Calculated properties

gas-phase dissociative electron attachment e⁻ + Zn(nPr) → Zn + nPr⁻ / CCSD(T)//ωB97X-D3(BJ) (remark: not checked against measurements) / 0 K thermochemical limit for the reaction 0.60 eV
Al–N(CH3)2 bond cleavage in Al(N(CH3)2)2Br* giving Al(N(CH3)2)Br* + N(CH3)2* on the Al termination of Al3Ta(110) / rev-vdW-DF2 (remark: this method missed its lab check) / barrier height from the adsorbed reactant to the transition state 0.96 eV / TS energy vs. gas-phase reactant -2.19 eV